Within HSE06 hybrid DFT, orthorhombic SrMgZn$_2$H$_7$F (space group Amm2) (remark: doubtful: the cell and its end members may not have kept one structure) is found to have a mixing energy relative to SrMgZn$_2$F$_8$ and SrMgZn$_2$H$_8$ in the Cmmm structure of -5.269 meV atom⁻¹.